Calculated properties

| Compound | Space group | Case | Method | Remark | Huang–Rhys factor in charge state 0, starting from the geometry of charge state +1 |
|---|---|---|---|---|---|
| monoclinic IGZO | P2/m | P dopant on an O site (P$_{O}$), ordered cation arrangement, at the O site with 2 Ga and 2 Zn nearest neighbours, mean distance 2.03 Å, net magnetization 0 μB in charge state +1 and 1 μB in charge state 0, metastable structure in charge state +1 | DD-r2SCAN | one charge is never the lowest (negative U); one vibration describes it poorly; from an extrapolated curve; such values missed their lab check | 120 |